We ran r2SCAN on N segregated at the fcc Ir Σ5 (210)[001] symmetric tilt GB (interstitial site, solute coverage 3.03 atoms/nm²) (remark: the solute changed the boundary's structure) and found that its shortest N-Ir distance is 1.96 Å, its Bader charge of the N solute is -0.86 e and its expansion normal to the boundary, relative to the clean one is 0.15 Å.